Computed values

α-As₂Te₃ [C2/m], Ti_As center, 4i lattice site, nearest-neighbour shell of 6 Te atoms, mean separation 2.87 Å | hybrid DFT (HSE06) | Ti–Te nearest-neighbour bond length for charge +1: 2.64 Å | distance of the Ti atom from the lattice site, charge +1: 0.08 Å | Ti–Te nearest-neighbour bond length for charge 0: 2.79 Å | distance of the Ti atom from the lattice site, charge 0: 0.14 Å
a single W adatom on bare wurtzite ZnO(10-10) | r2SCAN+rVV10 (remark: a lower site may have been missed; the adatom is metastable, as it's lower once it enters or rearranges the surface; may depend on the cell and k-mesh) | nearest-neighbour distance to O at the preferred adsorption site: 1.87 Å | adatom height at the lowest-energy site, relative to the outermost atom of the clean surface: 1.24 Å | Bader charge at the preferred adsorption site: 0.99 e | abs(ms) of the adatom from Hirshfeld partitioning, lowest-energy adsorption site: 2.57 μB